Simulation summary

[r²SCAN] monoclinic O₅Y₂Zr (C2/m): ΔEf = -3.8 eV/atom
[Boltzmann equation in r²SCAN] MgHgTe2 (I-42d), temperature: 300: average lattice thermal conductivity at room temperature from the Boltzmann transport equation with r2SCAN = 0.79 W/(m·K), r2SCAN BTE phonon thermal conductivity κph in the direction of poorest heat conduction at room temperature = 0.79 W/(m·K), ratio of κL in the most conductive direction to that in the least conductive at room temperature (Boltzmann transport, r²SCAN) = 1.01, ⟨Γ/ω⟩ (phonon BTE, r2SCAN, 300 K) = 4.41 %, Wigner coherence term as a fraction of the total lattice thermal conductivity at room temperature (r2SCAN, Boltzmann transport) = 10.39 %